- In-Ga-Zn oxide (amorphous, 1:4:1 metal atomic ratio), O atom (of a hydroxyl; neighbours Ga at 1.97 Å (which has 5 O), In at 2.15 Å (6 O), Zn at 2.21 Å (5 O); H at 0.997 Å; 1.0 Å from the defect) at interstitial H (charge +1; as a hydroxyl; nearest metals Zn at 2.5 Å, Ga at 2.6 Å, In at 2.6 Å, Ga at 2.8 Å and Ga at 2.8 Å), 1 eV broadening, energies calibrated against the measured ZnO peak: r2SCAN with a full core hole (remark: such values missed their lab check; a learned potential made the glass; includes a lasting rearrangement of the glass) X-ray absorption onset E_onset at the O K edge (0.25 Mb criterion) 533.64 eV, O K-edge XAS intensity-weighted average energy (IWAE, 528–548 eV) 539.65 eV, O K-edge XAS peak position (1st of 2 peaks) 538.9 eV, O K-edge XAS peak position (peak 2 of 2) 546.0 eV
- amorphous In-Zn oxide (In:Zn = 1:5), O atom (neighbours Zn at 1.89 Å (which has 4 O), Zn at 1.96 Å (4 O), Zn at 2.00 Å (5 O), Zn at 2.18 Å (5 O)), defect-free, quenched sample 4, 1 eV broadening, energy scale calibrated to ZnO's measured peak: LAK with a full core hole on r2SCAN geometries (remark: such values missed their lab check; a learned potential made the glass) X-ray absorption onset E_onset at the O K edge (0.25 Mb criterion) 531.90 eV, O K-edge XAS intensity-weighted average energy (IWAE, 528–548 eV) 538.53 eV, O K-edge XAS peak position (1st of 3 peaks) 535.2 eV, O K-edge XAS peak position (peak 2 of 3) 538.4 eV, O K-edge XAS peak energy E_peak (3rd of 3) 544.0 eV
- amorphous Ga-Zn mixed oxide with a molar Ga-to-Zn ratio of 1:5, O atom (neighbours Zn at 1.90 Å (which has 3 O), Zn at 1.93 Å (3 O), Zn at 1.95 Å (5 O), Zn at 2.04 Å (5 O)), sample 2, generated by quenching, no defect introduced, smeared by 1 eV, energy axis anchored to the peak position measured for ZnO: r2SCAN with half a core hole (remark: such values missed their lab check; a learned potential made the glass) X-ray absorption onset E_onset at the O K edge (0.25 Mb criterion) 531.83 eV, O K-edge XAS intensity-weighted average energy (IWAE, 528–548 eV) 538.98 eV, O K-edge XAS peak position (1st of 3 peaks) 533.3 eV, O K-edge XAS peak position (peak 2 of 3) 536.6 eV, O K-edge XAS peak energy E_peak (3rd of 3) 542.8 eV
- amorphous InGaZnO4 of low density (5.24 g/cm³), O atom (neighbours Ga at 1.83 Å (which has 4 O), Ga at 1.83 Å (4 O), In at 2.28 Å (6 O)), defect-free, quenched sample 7, 1 eV broadening, energy scale calibrated to ZnO's measured peak: LAK with a full core hole on r2SCAN geometries (remark: such values missed their lab check; a learned potential made the glass) X-ray absorption onset E_onset at the O K edge (0.25 Mb criterion) 532.00 eV, O K-edge XAS intensity-weighted average energy (IWAE, 528–548 eV) 538.76 eV, O K-edge XAS peak position (1st of 3 peaks) 534.6 eV, O K-edge XAS peak position (peak 2 of 3) 538.8 eV, O K-edge XAS peak energy E_peak (3rd of 3) 543.1 eV